r²SCAN predicts that Ag2ZnAsSe3S (P1) has a N(E) within ~0.4 eV of EF of 0.307 states/eV per atom and a mixing enthalpy with respect to I-4 Ag2ZnAsS4 and I-4 Ag2ZnAsSe4 of 1.633 meV atom⁻¹. rVV10 predicts that Hf3V2Se9Te (P3m1) has a N(E) within ~0.4 eV of EF of 0.433 states/eV per atom, a spin polarisation in the vicinity of the Fermi level of 64.36 % and a maximum spin magnetic moment on a single atom of 1.333 μ_B. SG4 gives Sr5Ga5Bi intermetallic (P-6m2) a N(E) within ~0.4 eV of EF of 0.341 states/eV per atom. r²SCAN+rVV10 predicts that Lu substituting for Y in AlB2-type YB2 (P6/mmm) (1 in 8) has a N(E) within ~0.4 eV of EF of 0.282 states/eV per atom. r²SCAN predicts that a neutral vacant O site in cubic CaMn7O12 (periodic cell with 40 atoms) (remark: not the ground state) has a N(E) within ~0.4 eV of EF of 0.187 states/eV per atom, a spin polarisation in the vicinity of the Fermi level of 78.04 %, a total spin magnetic moment of the cell of 54 μ_B and a maximum spin magnetic moment on a single atom of 3.779 μ_B. mBEEF predicts that Ag2AlTe3 (Cc) has a N(E) within ~0.4 eV of EF of 0.455 states/eV per atom. r²SCAN predicts that Y4TeSe2 (R-3m) has a N(E) within ~0.4 eV of EF of 0.569 states/eV per atom. PBEsol gives the scandium cobalt sulfide Sc7Co2S2 (Imm2) a N(E) within ~0.4 eV of EF of 0.826 states/eV per atom. HSE06 gives silver orthoarsenate (P-43n) a N(E) within ~0.4 eV of EF of 0.003 states/eV per atom. r²SCAN+rVV10 predicts that a neutral Mo vacancy (site 1 of 4) in Zr4Mo4CN7 (Pm) (32-atom cell) has a N(E) within ~0.4 eV of EF of 0.303 states/eV per atom. HISS gives a neutral vacant Pt site in PtPd4Cu3 intermetallic (Pmma) (periodic cell with 32 atoms) a N(E) within ~0.4 eV of EF of 0.389 states/eV per atom. HSE12s gives a neutral Fe antisite on the Nb site in niobium iron boride Nb2FeB2 (P4/mbm) (periodic cell with 30 atoms) a N(E) within ~0.4 eV of EF of 0.231 states/eV per atom, a spin polarisation in the vicinity of the Fermi level of 11.31 %, a total spin magnetic moment of the cell of 18.6 μ_B and a maximum spin magnetic moment on a single atom of 3.404 μ_B. r²SCAN predicts that Ga substituting for Ni (next to 4 B, 6 Co, 1 Fe and 4 Ni) in iron cobalt nickel boride FeCo4Ni3B4 (Amm2) (on 1 of 9 sublattice sites) has a N(E) within ~0.4 eV of EF of 0.581 states/eV per atom, a spin polarisation in the vicinity of the Fermi level of -47.77 %, a total spin magnetic moment of the cell of 23.18 μ_B and a maximum spin magnetic moment on a single atom of 2.715 μ_B. r²SCAN+D3(BJ) predicts that Si substituting for P in calcium silver phosphide CaAg4P2 (Cmmm) (12.5% Si substitution) has a N(E) within ~0.4 eV of EF of 0.227 states/eV per atom. LDA+SOC predicts that MgRh2In intermetallic (P4/mmm) has a N(E) within ~0.4 eV of EF of 0.383 states/eV per atom. LDA gives WAl5 intermetallic (P6322) a N(E) within ~0.4 eV of EF of 0.177 states/eV per atom.